First-principles data

## B1 In1 Sb2 (Pmm2, No. 25)
HSE06 results
remark: doubtful
mean magnitude of the group velocity on the Fermi surface: 11.30 10⁵ m/s

## Br3 Cs1 Pd1 (C2/m, No. 12), biaxial ε∥ = +3%, (100) plane
r2SCAN results
volume: 38.6 Å^3/atom

## Ti3WO8 (Immm)
r2SCAN results
remark: without LO-TO splitting
highest phonon wavenumber at q = 0 (without LO–TO splitting): 689 cm⁻¹

## Br6 Pb1 Rb1 Tl1 (P312, No. 149)
r2SCAN results
volume: 40.5 Å^3/atom

## OI-HfO2
HSE06 results
calculated VBM–CBM gap: 5.97 eV
expt.: HfO2 (amorphous): band gap 5.7 eV (electron energy loss spectroscopy)

## N2 Sn2 Sr1 (R-3m, No. 166)
vdW-DF2 results
lowest zone-centre optic mode frequency (negative when imaginary): 52.72 cm⁻¹

## Al1 Cu1 La1 Si2 (I4mm, No. 107), keeping the LaPtAlSi2 lattice
HSE06 results
density of states within about 0.2 eV of the Fermi energy: 0.211 states/eV per atom

## Ca1 Cd2 Cs2 Se4 (C2/m, No. 12)
BLYP results
remark: doubtful: it includes the strain energy of another functional's geometry
E_f: -1.19 eV/atom